interstitial H near the interface of HfO2 on Ge(001), 0.5 Å into the Ge from interface 2, the lower (001) face of Ge against HfO2, bonded to 1 O at charge +1, bonded to 1 O at charge -1 | HISS (remark: one site in one model; one charge is only metastable; the H stays a proton, with its electrons on the stack's own atoms; its depth differs with its charge; the same calculation in HSE06 missed its lab check) | trap energy ET − EV for the +1/-1 transition, referenced to the Ge valence band: 1.08 eV | trap energy ET − EV for the 0/-1 transition, referenced to the Ge valence band: -1.46 eV